Simulation summary

amorphous InGaZnO4 with a low mass density of 4.75 g cm⁻³, O atom (bonded to 1 In, 1 Ga and 1 Zn; to 2 In, 1 Ga and 1 Zn without the defect; 2.78 Å from the defect) at an O vacancy holding one H (charge -1; as H on metal; the missing O was bonded to 2 In and 1 Ga; nearest metals Ga at 1.7 Å, In at 1.9 Å, Ga at 3.3 Å, Zn at 3.6 Å and In at 3.7 Å) | HSE06 on r2SCAN geometries (remark: such values missed their lab check; a learned potential made the glass; it may ionize in a larger cell; metals trap two of the electrons, and in HSE06 such forms are almost never as stable as charge +1) | electric quadrupole coupling constant C_Q of the O-17 nucleus 4.58 MHz